Computed values

zinc-blende GeSi (space group F-43m), Ir on Ge's site
functional: r2SCAN with HSE06 band edges
remark: unreliable, as a larger cell changes the relaxation energy greatly
relaxation energy for electron capture in charge state +1: 0.20 eV

theta-Al2O3 (space group C2/m), vacancy of O, on the O site with 3 Al neighbours at a mean 1.79 Å, net spin 1 μB at charge +1 and 0 μB at charge 0, in a metastable form at charge +1
functional: HISS
remark: one charge is never the lowest (negative U); such values missed their lab check
relaxation energy in charge state +1, from the equilibrium geometry of charge state 0: 1.62 eV
Huang–Rhys factor on the q = +1 potential energy surface, starting from the q = 0 structure: 30
ħω_eff, charge state q = +1, along the +1/0 configuration coordinate: 47 meV
relaxation energy in charge state 0, from the equilibrium geometry of charge state +1: 1.68 eV
Huang–Rhys factor on the q = 0 potential energy surface, starting from the q = +1 structure: 28
ħω_eff, charge state q = 0, along the +1/0 configuration coordinate: 53 meV

CaF2 (space group Fm-3m), vacancy of Ca, net spin 1 μB at charge +1 and 0 μB at charge 0
functional: DD-r2SCAN
remark: such values missed their lab check
relaxation energy in charge state +1, from the equilibrium geometry of charge state 0: 2.58 eV
relaxation energy in charge state 0, from the equilibrium geometry of charge state +1: 4.01 eV

silicon, complex of Ga on a lattice site and Ga on a lattice site (GaSi–GaSi), spin-polarized, total moment 1 μB at charge state -1 and 0 μB at charge state -2
functional: HISS
remark: the pair isn't bound at some charges; such values missed their lab check
relaxation energy in charge state -1, from the equilibrium geometry of charge state -2: 0.24 eV
Huang–Rhys factor on the q = -1 potential energy surface, starting from the q = -2 structure: 10
ħω_eff, charge state q = -1, along the -1/-2 configuration coordinate: 24 meV
relaxation energy in charge state -2, from the equilibrium geometry of charge state -1: 0.27 eV
Huang–Rhys factor on the q = -2 potential energy surface, starting from the q = -1 structure: 9.1
ħω_eff, charge state q = -2, along the -1/-2 configuration coordinate: 30 meV

monoclinic HfO2 (space group P21/c), vacancy of O next to a vacancy of O, on the O site with 4 Hf neighbours at a mean 2.20 Å and the O site with 4 Hf neighbours at a mean 2.20 Å, net spin 1 μB at charge -1 and 0 μB at charge -2
functional: HSE06
remark: the spin is unsure; such values missed their lab check
relaxation energy in charge state -1, from the equilibrium geometry of charge state -2: 0.63 eV
Huang–Rhys factor on the q = -1 potential energy surface, starting from the q = -2 structure: 16
ħω_eff, charge state q = -1, along the -1/-2 configuration coordinate: 27 meV
relaxation energy in charge state -2, from the equilibrium geometry of charge state -1: 0.60 eV
Huang–Rhys factor on the q = -2 potential energy surface, starting from the q = -1 structure: 15
ħω_eff, charge state q = -2, along the -1/-2 configuration coordinate: 27 meV

HZO (space group Pc, monoclinic), complex of H at an interstitial site and Sc replacing Hf (H(i)–Sc(Hf)), spin-polarized, total moment 1 μB at charge state -1 and 0 μB at charge state -2
functional: HSE06
remark: one charge is never the lowest (negative U); such values missed their lab check
relaxation energy in charge state -1, from the equilibrium geometry of charge state -2: 2.22 eV

β-gallium oxide, complex of an O vacancy and Hf replacing Ga (VO–HfGa), CN(Ga site) = 6 O at 2.00 Å on average, CN(O site) = 3 Ga at 1.87 Å on average, total moment 1 μ_B in the +2 charge state and 0 μ_B in the +1 charge state, using the metastable structure of the +2 charge state
functional: HSE06
remark: one charge is never the lowest (negative U); the pair isn't bound at some charges; such values missed their lab check
relaxation energy in charge state +2, from the equilibrium geometry of charge state +1: 1.28 eV
Huang–Rhys factor on the q = +2 potential energy surface, starting from the q = +1 structure: 48
ħω_eff, charge state q = +2, along the +2/+1 configuration coordinate: 22 meV
relaxation energy in charge state +1, from the equilibrium geometry of charge state +2: 1.47 eV
Huang–Rhys factor on the q = +1 potential energy surface, starting from the q = +2 structure: 45
ħω_eff, charge state q = +1, along the +2/+1 configuration coordinate: 28 meV

germanium, complex of Sn on a lattice site and N on a lattice site (SnGe–NGe), spin-polarized, total moment 0 μB at charge state +1 and 1 μB at charge state 0
functional: r2SCAN
remark: depends on the cell's size; such values missed their lab check
relaxation energy in charge state +1, from the equilibrium geometry of charge state 0: 0.03 eV
Huang–Rhys factor on the q = +1 potential energy surface, starting from the q = 0 structure: 1.5
ħω_eff, charge state q = +1, along the +1/0 configuration coordinate: 18 meV
relaxation energy in charge state 0, from the equilibrium geometry of charge state +1: 0.03 eV
Huang–Rhys factor on the q = 0 potential energy surface, starting from the q = +1 structure: 1.4
ħω_eff, charge state q = 0, along the +1/0 configuration coordinate: 18 meV

gallium nitride, complex of a Ga vacancy and Cd replacing Ga (VGa–CdGa), total magnetic moment 0 μB for q = 0 and 1 μB for q = -1, metastable configuration at q = -1
functional: HISS
remark: the same atoms are lower as another defect; a lower electronic state was found; such values missed their lab check
relaxation energy in charge state 0, from the equilibrium geometry of charge state -1: 1.12 eV
Huang–Rhys factor on the q = 0 potential energy surface, starting from the q = -1 structure: 30
ħω_eff, charge state q = 0, along the 0/-1 configuration coordinate: 34 meV
relaxation energy in charge state -1, from the equilibrium geometry of charge state 0: 1.09 eV
Huang–Rhys factor on the q = -1 potential energy surface, starting from the q = 0 structure: 32
ħω_eff, charge state q = -1, along the 0/-1 configuration coordinate: 31 meV

aluminum nitride, complex of H at an interstitial site and B replacing Al (H(i)–B(Al)), total magnetic moment 1 μB for q = 0 and 0 μB for q = -1, metastable configuration at q = 0
functional: HSE06
remark: one charge is never the lowest (negative U); such values missed their lab check
relaxation energy in charge state 0, from the equilibrium geometry of charge state -1: 0.82 eV
Huang–Rhys factor on the q = 0 potential energy surface, starting from the q = -1 structure: 12
ħω_eff, charge state q = 0, along the 0/-1 configuration coordinate: 59 meV
relaxation energy in charge state -1, from the equilibrium geometry of charge state 0: 0.86 eV
Huang–Rhys factor on the q = -1 potential energy surface, starting from the q = 0 structure: 12
ħω_eff, charge state q = -1, along the 0/-1 configuration coordinate: 63 meV

beta-Si3N4 (space group P63/m), C on Si's site, net spin 1 μB at charge -3 and 0 μB at charge -4
functional: HSE06
remark: one charge is never the lowest (negative U); it has rearranged away from the named sites; the same atoms are lower as another defect; an unsure charge correction; such values missed their lab check
relaxation energy in charge state -3, from the equilibrium geometry of charge state -4: 2.22 eV
Huang–Rhys factor on the q = -3 potential energy surface, starting from the q = -4 structure: 50
ħω_eff, charge state q = -3, along the -3/-4 configuration coordinate: 42 meV
relaxation energy in charge state -4, from the equilibrium geometry of charge state -3: 1.71 eV
Huang–Rhys factor on the q = -4 potential energy surface, starting from the q = -3 structure: 30
ħω_eff, charge state q = -4, along the -3/-4 configuration coordinate: 53 meV

indium phosphide, native In interstitial (In(i)), spin-polarized, total moment 1 μB at charge state +2 and 0 μB at charge state +1
functional: HISS
remark: such values missed their lab check
relaxation energy in charge state +2, from the equilibrium geometry of charge state +1: 0.23 eV
Huang–Rhys factor on the q = +2 potential energy surface, starting from the q = +1 structure: 8.8
ħω_eff, charge state q = +2, along the +2/+1 configuration coordinate: 25 meV
relaxation energy in charge state +1, from the equilibrium geometry of charge state +2: 0.20 eV
Huang–Rhys factor on the q = +1 potential energy surface, starting from the q = +2 structure: 7.7
ħω_eff, charge state q = +1, along the +2/+1 configuration coordinate: 24 meV

alpha-quartz silica (space group P3_221, trigonal), complex of H at an interstitial site and Al replacing Si (H(i)–Al(Si)), spin-polarized, total moment 1 μB at charge state -1 and 0 μB at charge state -2
functional: HISS
remark: one charge is never the lowest (negative U); the pair isn't bound at some charges; such values missed their lab check
relaxation energy in charge state -1, from the equilibrium geometry of charge state -2: 2.81 eV
relaxation energy in charge state -2, from the equilibrium geometry of charge state -1: 2.69 eV

anatase (titanium dioxide), Cu replacing Ti (CuTi), spin-polarized, total moment 5 μB at charge state +2 and 4 μB at charge state +1
functional: DD-r2SCAN
remark: the same atoms are lower as another defect; from an extrapolated curve; such values missed their lab check
relaxation energy in charge state +2, from the equilibrium geometry of charge state +1: 1.08 eV
Huang–Rhys factor on the q = +2 potential energy surface, starting from the q = +1 structure: 26

rhombohedral lanthanum aluminate (space group R-3c, rhombohedral), La vacancy (VLa), spin-polarized, total moment 2 μB at charge state -1 and 1 μB at charge state -2
functional: HSE06
remark: from an extrapolated curve; such values missed their lab check
relaxation energy in charge state -1, from the equilibrium geometry of charge state -2: 1.03 eV
Huang–Rhys factor on the q = -1 potential energy surface, starting from the q = -2 structure: 39

c-boron arsenide, Bi replacing B (BiB), spin-polarized, total moment 0 μB at charge state +2 and 1 μB at charge state +1
functional: HISS
remark: such values missed their lab check
relaxation energy in charge state +2, from the equilibrium geometry of charge state +1: 0.09 eV
Huang–Rhys factor on the q = +2 potential energy surface, starting from the q = +1 structure: 2.7
ħω_eff, charge state q = +2, along the +2/+1 configuration coordinate: 35 meV
relaxation energy in charge state +1, from the equilibrium geometry of charge state +2: 0.09 eV
Huang–Rhys factor on the q = +1 potential energy surface, starting from the q = +2 structure: 2.8
ħω_eff, charge state q = +1, along the +2/+1 configuration coordinate: 33 meV

zinc selenide, Ge replacing Zn (GeZn), spin-polarized, total moment 0 μB at charge state +2 and 1 μB at charge state +1
functional: DD-r2SCAN
remark: such values missed their lab check
relaxation energy in charge state +2, from the equilibrium geometry of charge state +1: 0.58 eV
Huang–Rhys factor on the q = +2 potential energy surface, starting from the q = +1 structure: 26
ħω_eff, charge state q = +2, along the +2/+1 configuration coordinate: 22 meV
relaxation energy in charge state +1, from the equilibrium geometry of charge state +2: 0.62 eV
Huang–Rhys factor on the q = +1 potential energy surface, starting from the q = +2 structure: 30
ħω_eff, charge state q = +1, along the +2/+1 configuration coordinate: 20 meV

monoclinic zirconia, Sr replacing Zr (SrZr), spin-polarized, total moment 1 μB at charge state -1 and 0 μB at charge state -2
functional: r2SCAN
remark: one charge is never the lowest (negative U); from an extrapolated curve; such values missed their lab check
relaxation energy in charge state -1, from the equilibrium geometry of charge state -2: 0.96 eV
Huang–Rhys factor on the q = -1 potential energy surface, starting from the q = -2 structure: 25

InGaZnO4 (space group P2/m), vacancy of In next to interstitial H, with its cations ordered, on the In site with 6 O neighbours at a mean 2.19 Å, net spin 2 μB at charge +2 and 1 μB at charge +1
functional: DD-r2SCAN
remark: the same atoms are lower as another defect; such values missed their lab check
relaxation energy in charge state +1, from the equilibrium geometry of charge state +2: 2.17 eV

hafnon (hafnium silicate), Sb replacing Hf (SbHf), spin-polarized, total moment 0 μB at charge state +1 and 1 μB at charge state 0
functional: DD-r2SCAN
remark: one charge is never the lowest (negative U); such values missed their lab check
relaxation energy in charge state +1, from the equilibrium geometry of charge state 0: 1.39 eV
Huang–Rhys factor on the q = +1 potential energy surface, starting from the q = 0 structure: 23
ħω_eff, charge state q = +1, along the +1/0 configuration coordinate: 54 meV
relaxation energy in charge state 0, from the equilibrium geometry of charge state +1: 1.50 eV
Huang–Rhys factor on the q = 0 potential energy surface, starting from the q = +1 structure: 26
ħω_eff, charge state q = 0, along the +1/0 configuration coordinate: 52 meV

magnesium oxide, N replacing O (NO), spin-polarized, total moment 2 μB at charge state +1 and 1 μB at charge state 0
functional: HSE06
remark: such values missed their lab check
relaxation energy in charge state +1, from the equilibrium geometry of charge state 0: 1.07 eV
Huang–Rhys factor on the q = +1 potential energy surface, starting from the q = 0 structure: 16
ħω_eff, charge state q = +1, along the +1/0 configuration coordinate: 56 meV
relaxation energy in charge state 0, from the equilibrium geometry of charge state +1: 1.22 eV
Huang–Rhys factor on the q = 0 potential energy surface, starting from the q = +1 structure: 18
ħω_eff, charge state q = 0, along the +1/0 configuration coordinate: 61 meV

gallium arsenide, Rh replacing Ga (RhGa), spin-polarized, total moment 1 μB at charge state +1 and 2 μB at charge state 0
functional: HISS
remark: the spin is unsure; such values missed their lab check
relaxation energy in charge state +1, from the equilibrium geometry of charge state 0: 0.16 eV
Huang–Rhys factor on the q = +1 potential energy surface, starting from the q = 0 structure: 11
ħω_eff, charge state q = +1, along the +1/0 configuration coordinate: 14 meV
relaxation energy in charge state 0, from the equilibrium geometry of charge state +1: 0.17 eV
Huang–Rhys factor on the q = 0 potential energy surface, starting from the q = +1 structure: 11
ħω_eff, charge state q = 0, along the +1/0 configuration coordinate: 15 meV

α-quartz GeO2 (space group P3121), vacancy of O, net spin 1 μB at charge +1 and 0 μB at charge 0, in a metastable form at charge +1
functional: HSE06
remark: one charge is never the lowest (negative U); such values missed their lab check
relaxation energy in charge state +1, from the equilibrium geometry of charge state 0: 1.16 eV
Huang–Rhys factor on the q = +1 potential energy surface, starting from the q = 0 structure: 50
ħω_eff, charge state q = +1, along the +1/0 configuration coordinate: 19 meV
relaxation energy in charge state 0, from the equilibrium geometry of charge state +1: 1.84 eV
Huang–Rhys factor on the q = 0 potential energy surface, starting from the q = +1 structure: 52
ħω_eff, charge state q = 0, along the +1/0 configuration coordinate: 32 meV

cubic diamond (carbon), divacancy (V2) (VC–VC), spin-polarized, total moment 1 μB at charge state +1 and 2 μB at charge state 0
functional: HSE06
remark: the spin is unsure; such values missed their lab check
relaxation energy in charge state +1, from the equilibrium geometry of charge state 0: 0.10 eV
Huang–Rhys factor on the q = +1 potential energy surface, starting from the q = 0 structure: 1.4
ħω_eff, charge state q = +1, along the +1/0 configuration coordinate: 73 meV
relaxation energy in charge state 0, from the equilibrium geometry of charge state +1: 0.11 eV
Huang–Rhys factor on the q = 0 potential energy surface, starting from the q = +1 structure: 1.5
ħω_eff, charge state q = 0, along the +1/0 configuration coordinate: 78 meV

wurtzite beryllium oxide, O vacancy (VO), spin-polarized, total moment 0 μB at charge state -2 and 1 μB at charge state -3
functional: DD-r2SCAN
remark: a lower electronic state was found; one charge is never the lowest (negative U); such values missed their lab check
relaxation energy in charge state -2, from the equilibrium geometry of charge state -3: 2.33 eV
relaxation energy in charge state -3, from the equilibrium geometry of charge state -2: 1.50 eV

tetragonal strontium titanate (space group I4/mcm, tetragonal), Tc replacing Ti (TcTi), spin-polarized, total moment 1 μB at charge state +2 and 2 μB at charge state +1
functional: r2SCAN
remark: depends on the cell's size; may include a distortion of the host itself; such values missed their lab check
relaxation energy in charge state +2, from the equilibrium geometry of charge state +1: 0.75 eV
Huang–Rhys factor on the q = +2 potential energy surface, starting from the q = +1 structure: 13
ħω_eff, charge state q = +2, along the +2/+1 configuration coordinate: 46 meV
relaxation energy in charge state +1, from the equilibrium geometry of charge state +2: 0.77 eV
Huang–Rhys factor on the q = +1 potential energy surface, starting from the q = +2 structure: 13
ħω_eff, charge state q = +1, along the +2/+1 configuration coordinate: 47 meV

4H-silicon carbide, complex of a native C interstitial and P replacing C (C(i)–P(C)), hexagonal C site, spin moment 1 μB in charge state 0 and 0 μB in charge state -1
functional: HSE06
remark: such values missed their lab check
relaxation energy in charge state 0, from the equilibrium geometry of charge state -1: 0.42 eV
Huang–Rhys factor on the q = 0 potential energy surface, starting from the q = -1 structure: 6.9
ħω_eff, charge state q = 0, along the 0/-1 configuration coordinate: 54 meV
relaxation energy in charge state -1, from the equilibrium geometry of charge state 0: 0.37 eV
Huang–Rhys factor on the q = -1 potential energy surface, starting from the q = 0 structure: 5.9
ħω_eff, charge state q = -1, along the 0/-1 configuration coordinate: 55 meV

zinc-blende boron nitride, B antisite on the N site (BN), spin-polarized, total moment 1 μB at charge state +1 and 2 μB at charge state 0
functional: HSE06
remark: the spin is unsure; such values missed their lab check
relaxation energy in charge state +1, from the equilibrium geometry of charge state 0: 0.83 eV
Huang–Rhys factor on the q = +1 potential energy surface, starting from the q = 0 structure: 9.0
ħω_eff, charge state q = +1, along the +1/0 configuration coordinate: 84 meV
relaxation energy in charge state 0, from the equilibrium geometry of charge state +1: 1.30 eV
Huang–Rhys factor on the q = 0 potential energy surface, starting from the q = +1 structure: 12
ħω_eff, charge state q = 0, along the +1/0 configuration coordinate: 102 meV

ZnTe (space group F-43m), Cl on Te's site, net spin 1 μB at charge 0 and 0 μB at charge -1
functional: HSE06
remark: one charge is never the lowest (negative U); such values missed their lab check
relaxation energy in charge state 0, from the equilibrium geometry of charge state -1: 0.59 eV

zinc oxide, P replacing O (PO), spin-polarized, total moment 0 μB at charge state +7 and 1 μB at charge state +6
functional: HSE06
remark: it has rearranged away from the named sites; the same atoms are lower as another defect; an unsure charge correction; from an extrapolated curve; such values missed their lab check
relaxation energy in charge state +6, from the equilibrium geometry of charge state +7: 1.20 eV

C-type yttrium oxide, vanadium replacing Y, yttrium site having 6 oxygen neighbours, mean distance 2.28 Å, excess of spin-up over spin-down worth 1 μB at charge +1 and 2 μB at charge 0
functional: HISS
remark: such values missed their lab check
relaxation energy in charge state +1, from the equilibrium geometry of charge state 0: 1.30 eV
Huang–Rhys factor on the q = +1 potential energy surface, starting from the q = 0 structure: 21
ħω_eff, charge state q = +1, along the +1/0 configuration coordinate: 60 meV
relaxation energy in charge state 0, from the equilibrium geometry of charge state +1: 1.34 eV
Huang–Rhys factor on the q = 0 potential energy surface, starting from the q = +1 structure: 24
ħω_eff, charge state q = 0, along the +1/0 configuration coordinate: 52 meV